{"formula": "Sb4Se3", "sg": "C2/m", "xc": "rev-vdW-DF2", "density of states within about 0.4 eV of the Fermi level [states/eV per atom]": 0.143}
{"formula": "Nb4RhTi4", "sg": "I4/mmm", "case": "neutral Nb-on-Ti antisite, 27-atom cell", "xc": "HSE06", "density of states within about 0.4 eV of the Fermi level [states/eV per atom]": 1.038}
{"formula": "Ge2NbRu3", "sg": "P4/mmm", "xc": "r²SCAN", "density of states within about 0.4 eV of the Fermi level [states/eV per atom]": 0.550}
{"formula": "La2PtPdP2", "sg": "P-6m2", "case": "As substituting for P (next to 3 Pd), 1 in 8", "xc": "PBEsol", "density of states within about 0.4 eV of the Fermi level [states/eV per atom]": 0.398}
{"formula": "N23OTa12Y6", "sg": "Cm", "xc": "vdW-DF-cx", "density of states within about 0.4 eV of the Fermi level [states/eV per atom]": 0.186}
{"formula": "Co2Cu7Pt3", "sg": "Cmmm", "xc": "r²SCAN", "density of states within about 0.4 eV of the Fermi level [states/eV per atom]": 0.503, "spin polarisation near the Fermi level [%]": -37.17, "largest spin moment on one atom [μB]": 2.106, "energy of mixing from Co5Cu7 and Pt5Cu7 in the Cmmm structure [meV/atom]": -51.07}
{"formula": "In4HgTe3", "sg": "P2/c", "case": "neutral Hg-on-In antisite (next to 2 Hg and 4 Te), 32-atom cell", "xc": "r²SCAN", "density of states within about 0.4 eV of the Fermi level [states/eV per atom]": 0.347}
{"formula": "MoP", "sg": "P3m1", "case": "Mg on the Mo site, 1 in 18", "xc": "r2SCAN+SOC", "density of states within about 0.4 eV of the Fermi level [states/eV per atom]": 0.377}
{"formula": "Ga6HfMo", "sg": "P4/mmm", "xc": "rev-vdW-DF2", "density of states within about 0.4 eV of the Fermi level [states/eV per atom]": 0.420}
{"formula": "Ca3LaPt8", "sg": "P1", "case": "neutral Ca vacancy (next to 3 Ca, 1 La and 12 Pt), 36-atom cell", "xc": "r²SCAN", "density of states within about 0.4 eV of the Fermi level [states/eV per atom]": 0.550}
{"formula": "PSb2Y3", "sg": "C2/m", "xc": "HSE06", "density of states within about 0.4 eV of the Fermi level [states/eV per atom]": 0.117}
{"formula": "WCo8", "sg": "I4/mmm", "case": "Zn substituting for Co (next to 10 Co and 2 W), 1 in 24", "xc": "r²SCAN", "density of states within about 0.4 eV of the Fermi level [states/eV per atom]": 0.966, "spin polarisation near the Fermi level [%]": -35.91, "net spin moment of the cell [μB]": 35.41, "largest spin moment on one atom [μB]": 1.796}
{"formula": "AuCuO2", "sg": "P21/m", "xc": "rev-vdW-DF2", "density of states within about 0.4 eV of the Fermi level [states/eV per atom]": 0.433}
{"formula": "Al15CoIr16", "sg": "Fm-3m", "xc": "PBEsol", "density of states within about 0.4 eV of the Fermi level [states/eV per atom]": 0.330, "spin polarisation near the Fermi level [%]": -28.74, "largest spin moment on one atom [μB]": 1.669}
{"formula": "Au4Si4Y3", "sg": "Immm", "case": "Ag on the Au site (3-fold site), 25% Ag", "xc": "HISS", "density of states within about 0.4 eV of the Fermi level [states/eV per atom]": 0.279}
{"formula": "Hf5S3Se5Te2", "sg": "P3m1", "xc": "optB88-vdW", "density of states within about 0.4 eV of the Fermi level [states/eV per atom]": 0.231}